Computed values

| Crystal | Space group | Method | Remark | Result |
|---|---|---|---|---|
| YClIBr | C2, #5 | PET-OMat-S+D3(BJ) (machine-learned potential) | - | Voigt–Reuss–Hill shear modulus 4.83 GPa; Hill Young's modulus E_H 12.51 GPa; ω_max(Γ) of the simulation cell 253.5 cm⁻¹; energy relative to the composition-weighted average of YClBr2 and YClI2 in their C2/m forms 2.615 meV atom⁻¹; isotropic Poisson ratio (VRH) 0.295 |
| RuPt2Cd | P4/mmm, #123 | PET-OMAD-S (machine-learned potential) | without LO-TO splitting | top zone-centre optical mode 212 cm⁻¹ |
| TaNb3SbN3 | Cm, #8 | HSE06 hybrid DFT | - | heat of formation -0.63 eV/atom |
| Cd4HgZnS6 | P3m1, #156 | GGA-PBEsol | - | heat of formation -0.58 eV/atom |